Formula & Space group & Case & Method & Remark & Result \\
\hline
phosphorus-substituted Al$_{0.67}$Sc$_{0.33}$N in the wurtzite structure at an anion-site concentration of 2.08% & - & stress-free, one quasi-random Al32Sc16PN47 cell, single domain & hybrid DFT (HSE06) & not checked against measurements & e33 2.46 C m⁻²; e31 -0.69 C m⁻²; e15 -0.23 C m⁻²; effective piezoelectric stress coefficient e$_{31}$,f of a clamped film -2.18 C m⁻² \\
amorphous In-Ga-Zn-O (In:Ga:Zn = 2:1:2) & - & O atom (neighbours In at 2.05 Å (which has 5 O), In at 2.08 Å (5 O), In at 2.15 Å (6 O)), defect-free, quenched sample 3, 1 eV broadening, energy scale calibrated to ZnO's measured peak & r2SCAN with half a core hole & such values missed their lab check; a learned potential made the glass & leading-edge position of the O K-edge XAS at σ$_{abs}$ = 0.25 Mb 530.86 eV; center of gravity of the O K-edge absorption from 528 to 548 eV 538.16 eV; position of the 1st of 3 absorption peaks at the O K edge 533.1 eV; O K-edge XAS peak position (peak 2 of 3) 537.3 eV; O K-edge XAS peak energy E$_{peak}$ (3rd of 3) 541.1 eV \\
β-Si$_3$N$_4$(0001) terminated with 6.0 NH$_2$ and 6.0 NH groups per nm² & - & reaction N-SiH2Cl* + H → N-SiHCl* + H2 (hydrogen abstraction by a radical; following N-H* + SiH2Cl2 → N-SiH2Cl* + HCl; the grafted Si is bonded to one NH of the surface), 1.50 nm² cell & HSE06-D3(BJ)//r2SCAN+rVV10 & not checked against measurements & adsorption energy of the reactant before it reacts (negative values mean binding) -0.02 eV; energy of reaction between isolated reactants and isolated products -0.54 eV; pre-desorption reaction energy, from separated reactants to adsorbed products -0.61 eV; E$_{des}$ of the gaseous product 0.07 eV \\
CH$_3$OH adsorbed on the Al-terminated RuAl(100) surface & - & - & detailed balance with unit sticking on rev-vdW-DF2 & this method missed its lab check on binding energies & log10 k$_{des}$ (s⁻¹) at 200 °C 8.7; log10 k$_{des}$ (s⁻¹) at 300 °C 9.9; log10 k$_{des}$ (s⁻¹) at 400 °C 10.8 \\
Ru$_2$Si & Pnma & - & DFT-PBEsol & not checked against measurements & E$_f$(Schottky) per formula unit, defects at infinite separation 6.23 eV; antisite defect pair formation energy in the dilute limit, without binding energy 2.07 eV; ruthenium vacancy-interstitial pair formation energy, defects far apart 6.10 eV; silicon vacancy-interstitial pair formation energy, defects far apart 6.06 eV \\
gaseous Mo(CH3)Cl3 & - & - & r2SCAN-D4//ωB97X-D3(BJ) & the singlet is spin-contaminated, so the true gap may be twice this & spin-state splitting (singlet minus triplet) 45.0 kJ mol⁻¹ \\
theta-TaN & P$\bar{6}$m2 & r2SCAN structure & HSE06 + Boltzmann transport with a constant mean free path & the same calculation in r2SCAN missed its lab check; its Fermi surface is small, so slight doping could change this greatly & low-field ordinary Hall constant at 295 K for a field applied along the a direction (positive if hole-like) 102 ×10⁻¹⁰ m³/C; low-field ordinary Hall coeff. (295 K, B ∥ c, n-type negative) 128 ×10⁻¹⁰ m³/C; directionally averaged low-field Hall coefficient R$_0$ at T = 295 K 111 ×10⁻¹⁰ m³/C \\
InGaZnO$_4$ with an amorphous structure & - & Ga atom (bonded to 4 O at 1.83 to 1.85 Å), defect-free, quenched sample 2 & DFT (r2SCAN) & such values missed their lab check; a learned potential made the glass & C_Q(⁷¹Ga) -11.5 MHz; EFG asymmetry parameter η 0.28 \\
a-HfO$_2$ with a surface OH coverage of 6.7 per nm² & - & reaction O-[C6H11]* + HfCp(NMe2)3 → O-Hf(C5H5)(NMe2)2* + [C6H11]NMe2 (HfCp(NMe2)3 = (cyclopentadienyl)tris(dimethylamido)hafnium) at a full inhibitor layer of 3-hexyne (bound by hexyne + H* → C6H11*; 2.5 per nm²), less one molecule per cell,, 1.19 nm² cell, gas at 10 Pa & transition-state theory on optB88-vdW//r2SCAN+rVV10 & not checked against measurements; an unconfirmed saddle; one patch of a glass that a learned potential made; with estimated vibrations & log10(r$_{net}$ / s⁻¹) per site at 150 °C, competing reactions neglected -7.6; log10(r$_{net}$ / s⁻¹) per site at 250 °C, competing reactions neglected -6.4; log10(r$_{net}$ / s⁻¹) per site at 350 °C, competing reactions neglected -6.0 \\
gas-phase reaction BiEt3 + NH3 → BiEt2(NH2) + C2H6 & - & - & CCSD(T)//PBE0-D3(BJ) & not checked against measurements; the barrier from the reactants' complex may be much higher & single-step enthalpy barrier at 298 K from separated reactants 189.9 kJ mol⁻¹ \\
a-SiO$_2$ with a surface OH coverage of 4.1 per nm² & - & reaction C2H3O2* + H2O → AcOH + OH* at a full inhibitor layer of acetic acid (bound by AcOH + OH* → C2H3O2* + H2O; 3.4 per nm²), 1.45 nm² cell & r2SCAN+rVV10 & this method missed its lab check on layers' densities and losses; one patch of a glass that a learned potential made; the saddle covers only part of the step; the slab has a lower form & surface reaction barrier starting from the adsorbed state 0.53 eV; transition-state energy relative to the separated reactants -0.09 eV \\
reaction Mo(CH3NCH2)(N(CH3)2)* → Mo(N(CH3)2)* + CH3NCH2* on Mo(321) & - & - & harmonic transition-state theory on r2SCAN+rVV10//rev-vdW-DF2 & the same calculation in rev-vdW-DF2 missed its lab check on barriers & log10(k$_1$/s⁻¹), forward step, T = 200 °C 5.1; log10(k$_1$/s⁻¹), forward step, T = 300 °C 6.6; log10(k$_1$/s⁻¹), forward step, T = 400 °C 7.6; log10 k$_b$ (s⁻¹ per site, unit coverages) at 300 °C 6.5 \\